Calculated properties

Within DFT (r2SCAN), WCr3 (#12) is found to have a theoretical density of 11.24 g/cm3, a mean NN distance of 2.508 Å and an average bond length from Cr to its 8 closest atoms of 2.531 Å. BiSbP2Te6 (#8) was studied in r2SCAN+D3(BJ), where its theoretical density equals 6.227 g/cm3, its mean NN distance equals 2.747 Å, its unit-cell edge length a equals 14.58 Å, its unit-cell edge length b equals 4.105 Å, its c lattice constant equals 10.42 Å and its angle between the a and c axes of the conventional cell equals 97.83 °. Sr2ZrTiO6 (Fm-3m) was studied in DFT-PBEsol, where its theoretical density equals 5.275 g/cm3, its mean NN distance equals 2.137 Å, its unit-cell edge length a equals 8.024 Å and its average bond length from Sr to its 12 closest atoms equals 2.838 Å. Within DFT (r2SCAN), Ga2AuPd5Sr2 (#99) is found to have a theoretical density of 8.640 g/cm3, a mean NN distance of 2.607 Å, a unit-cell edge length a of 6.062 Å, a c lattice constant of 5.458 Å, an average Au nearest-neighbor distance of 2.475 Å and an average Pd nearest-neighbor distance of 2.476 Å. Ga4InP2N2Sb (#44) was studied in DFT (r2SCAN), where its theoretical density equals 5.452 g/cm3, its mean NN distance equals 2.145 Å, its unit-cell edge length a equals 3.479 Å, its unit-cell edge length b equals 19.68 Å, its c lattice constant equals 5.388 Å and its average bond length from P to its 4 closest atoms equals 2.332 Å. Within hybrid DFT (HSE06), BiTl4Na4Cs4Sb3 (#160) is found to have a theoretical density of 5.123 g/cm3, a mean NN distance of 3.331 Å, a unit-cell edge length a of 10.49 Å, a c lattice constant of 20.56 Å, an average bond length from Bi to its 6 closest atoms of 3.237 Å and an average bond length from Sb to its 6 closest atoms of 3.192 Å. Within r2SCAN+D3(BJ), SnVWMoS8 (#8) is found to have a theoretical density of 5.153 g/cm3, a mean NN distance of 2.416 Å, a unit-cell edge length a of 25.06 Å, a unit-cell edge length b of 3.268 Å, a c lattice constant of 5.705 Å and an angle between the a and c axes of the conventional cell of 103.1 °. Within DFT (r2SCAN), Ru3TiSc2Li2O12 (#1) is found to have a theoretical density of 5.277 g/cm3, a mean NN distance of 1.962 Å, a unit-cell edge length a of 5.092 Å, a unit-cell edge length b of 5.338 Å, a c lattice constant of 7.489 Å and an average bond length from Ti to its 6 closest atoms of 1.976 Å. Within DFT (r2SCAN), CuPt3CaBa (#160) is found to have a theoretical density of 11.73 g/cm3, a mean NN distance of 2.827 Å, an average bond length from Ca to its 16 closest atoms of 3.256 Å and an average bond length from Ba to its 16 closest atoms of 3.258 Å. PdNi2Pt3Ca3Ge6 (#22) was studied in DFT-PBEsol, where its theoretical density equals 8.522 g/cm3, its mean NN distance equals 2.557 Å, its unit-cell edge length a equals 5.917 Å, its unit-cell edge length b equals 10.09 Å, its c lattice constant equals 17.82 Å and its average bond length from Pd to its 4 closest atoms equals 2.572 Å. Within DFT-PBEsol, Pd3Co5 (#38) is found to have a theoretical density of 10.50 g/cm3, a mean NN distance of 2.501 Å, a unit-cell edge length a of 4.150 Å, a unit-cell edge length b of 5.203 Å, a c lattice constant of 8.994 Å and an average bond length from Co to its 12 closest atoms of 2.573 Å. PtPd2CoSe6 (#148) was studied in DFT (r2SCAN), where its theoretical density equals 8.020 g/cm3, its mean NN distance equals 2.447 Å, its unit-cell edge length a equals 6.370 Å, its c lattice constant equals 16.63 Å, its average bond length from Pd to its 7 closest atoms equals 2.608 Å and its average bond length from Pt to its 7 closest atoms equals 2.639 Å. CuZnAg8La10 (#139) was studied in DFT (r2SCAN), where its theoretical density equals 7.247 g/cm3, its mean NN distance equals 3.271 Å, its unit-cell edge length a equals 5.364 Å, its c lattice constant equals 37.93 Å, its average bond length from Cu to its 8 closest atoms equals 3.210 Å and its average bond length from Zn to its 8 closest atoms equals 3.210 Å. Within DFT (r2SCAN), Cu8NiCoPt4 (#10) is found to have a theoretical density of 13.02 g/cm3, a mean NN distance of 2.541 Å, a unit-cell edge length a of 4.592 Å, a unit-cell edge length b of 2.663 Å, a c lattice constant of 14.75 Å and an angle between the a and c axes of the conventional cell of 96.17 °. GaCo3Fe2 (#12) was studied in DFT (r2SCAN), where its theoretical density equals 8.544 g/cm3, its mean NN distance equals 2.435 Å, its unit-cell edge length a equals 8.542 Å, its unit-cell edge length b equals 3.999 Å, its c lattice constant equals 4.914 Å and its angle between the a and c axes of the conventional cell equals 124.0 °. Ta2Ti3ZrGe4 (#38) was studied in DFT (r2SCAN), where its theoretical density equals 8.847 g/cm3, its mean NN distance equals 2.588 Å, its unit-cell edge length a equals 3.556 Å, its unit-cell edge length b equals 9.632 Å, its c lattice constant equals 9.725 Å and its average bond length from Ti to its 6 closest atoms equals 2.680 Å. Ga3Co2FeZr3 (#189) was studied in DFT-PBEsol, where its theoretical density equals 8.011 g/cm3, its mean NN distance equals 2.559 Å, its unit-cell edge length a equals 6.907 Å, its c lattice constant equals 3.294 Å, its average bond length from Co to its 6 closest atoms equals 2.621 Å and its average bond length from Fe to its 6 closest atoms equals 2.467 Å. AlScN2 (#26) was studied in DFT-PBEsol, where its theoretical density equals 3.545 g/cm3 and its mean NN distance equals 1.937 Å. CdZnO2 (#8) was studied in DFT (r2SCAN), where its theoretical density equals 6.293 g/cm3, its mean NN distance equals 2.021 Å, its unit-cell edge length a equals 5.951 Å, its unit-cell edge length b equals 10.29 Å, its c lattice constant equals 5.425 Å and its angle between the a and c axes of the conventional cell equals 90.01 °. Al4Ag5Ni3Ti4 (#215) was studied in DFT (r2SCAN), where its theoretical density equals 7.048 g/cm3, its mean NN distance equals 2.650 Å, its unit-cell edge length a equals 6.207 Å, its average bond length from Ag to its 8 closest atoms equals 2.702 Å and its average bond length from Ni to its 8 closest atoms equals 2.666 Å. Pb4Si4Ge3C5 (#44) was studied in DFT (r2SCAN), where its theoretical density equals 6.752 g/cm3, its mean NN distance equals 2.015 Å, its unit-cell edge length a equals 7.282 Å, its unit-cell edge length b equals 7.685 Å, its c lattice constant equals 10.71 Å and its average bond length from Ge to its 4 closest atoms equals 2.358 Å. Within r2SCAN+D3(BJ), PtSTe (#8) is found to have a theoretical density of 8.571 g/cm3, a mean NN distance of 2.487 Å, a unit-cell edge length a of 12.84 Å, a unit-cell edge length b of 3.774 Å, a c lattice constant of 8.709 Å and an angle between the a and c axes of the conventional cell of 102.3 °. Within DFT (r2SCAN), In6NSb3As2 (#8) is found to have a theoretical density of 5.832 g/cm3, a mean NN distance of 2.539 Å, a unit-cell edge length a of 16.26 Å, a unit-cell edge length b of 4.325 Å, a c lattice constant of 10.25 Å and an angle between the a and c axes of the conventional cell of 105.8 °. PbSnGa6Pt4Ba4 (#1) was studied in DFT (r2SCAN), where its theoretical density equals 8.648 g/cm3, its mean NN distance equals 2.804 Å, its unit-cell edge length a equals 6.583 Å, its unit-cell edge length b equals 8.579 Å, its c lattice constant equals 8.605 Å and its average bond length from Sn to its 6 closest atoms equals 2.867 Å. Within DFT (r2SCAN), Y4BSe2S (#65) is found to have a theoretical density of 5.137 g/cm3, a mean NN distance of 2.728 Å, a unit-cell edge length a of 8.045 Å, a unit-cell edge length b of 11.30 Å, a c lattice constant of 3.956 Å and an average bond length from Se to its 6 closest atoms of 2.830 Å. MgPb2GeSe2S2 (#5) was studied in hybrid DFT (HSE06), where its theoretical density equals 6.300 g/cm3, its mean NN distance equals 2.712 Å, its unit-cell edge length a equals 7.967 Å, its unit-cell edge length b equals 16.64 Å, its c lattice constant equals 7.054 Å and its angle between the a and c axes of the conventional cell equals 124.2 °. In3Pt2PdU3 (#174) was studied in DFT-PBEsol, where its theoretical density equals 13.71 g/cm3, its mean NN distance equals 2.824 Å, its unit-cell edge length a equals 7.215 Å, its c lattice constant equals 4.179 Å, its average bond length from Pd to its 9 closest atoms equals 2.935 Å and its average bond length from Pt to its 9 closest atoms equals 2.880 Å. Within DFT (r2SCAN), InAlTi6O2 (#38) is found to have a theoretical density of 5.343 g/cm3, a mean NN distance of 2.220 Å, a unit-cell edge length a of 8.672 Å, a unit-cell edge length b of 3.039 Å, a c lattice constant of 10.87 Å and an average bond length from In to its 11 closest atoms of 2.902 Å. BiSb3SeTe5 (#6) was studied in r2SCAN+D3(BJ), where its theoretical density equals 6.620 g/cm3, its mean NN distance equals 2.995 Å, its unit-cell edge length a equals 7.381 Å, its unit-cell edge length b equals 4.263 Å, its c lattice constant equals 10.58 Å and its angle between the a and c axes of the conventional cell equals 103.4 °. Within DFT-PBEsol, MnFe2Al3 (P2/m) is found to have a theoretical density of 5.774 g/cm3, a mean NN distance of 2.461 Å and an average bond length from Mn to its 14 closest atoms of 2.663 Å. Ga2InCdZn2 (#99) was studied in DFT (r2SCAN), where its theoretical density equals 7.211 g/cm3, its mean NN distance equals 2.685 Å, its average bond length from In to its 5 closest atoms equals 2.927 Å and its average bond length from Cd to its 5 closest atoms equals 2.927 Å. Within DFT (r2SCAN), Hf4SiC2 (#63) is found to have a theoretical density of 11.78 g/cm3, a mean NN distance of 2.329 Å, a unit-cell edge length a of 3.375 Å and an average bond length from Hf to its 2 closest atoms of 2.297 Å.